Simulation summary

tetragonal ZrNi$_2$Si$_2$ [#139] by OFR2 (remark: doubtful: it includes the strain energy of another functional's geometry) → formation energy per atom -0.82 eV atom⁻¹
orthorhombic Sc$_2$Mg [#63] by vdW-DF-cx → formation energy per atom -0.03 eV atom⁻¹
Rb3CuI2 [Immm] by r2SCAN → formation energy per atom -1.01 eV atom⁻¹
Ta2Nb4C3 [P-3m1] by PET-OMAD-S (machine-learned potential) → formation energy per atom -0.58 eV atom⁻¹
tetragonal AuAlI$_4$ [#82] by PBEsol → formation energy per atom -0.61 eV atom⁻¹
MoCu2 [P6/mmm] by r2SCAN → formation energy per atom 0.27 eV atom⁻¹
rhombohedral Pd$_4$Ag [#166] by HSE06 → formation energy per atom -0.03 eV atom⁻¹
triclinic AuInSe$_2$ [#1] by LDA (remark: doubtful: it includes the strain energy of another functional's geometry) → formation energy per atom -0.22 eV atom⁻¹